{"compound": "initially bare anatase TiO2(001), after adsorbing 10.9 HCl per nm²", "system": "1.28 nm² cell", "method": "r2SCAN+rVV10", "remark": "a rebuilt layer, which a real surface needn't reach; from a provisional projection; the starting surface has a lower form", "mean Cl-Ti ICOHP (added Cl bonded to 1 Ti) [eV]": -4.13, "mean Cl-Ti bond order ICOBI (added Cl bonded to 1 Ti)": 0.87}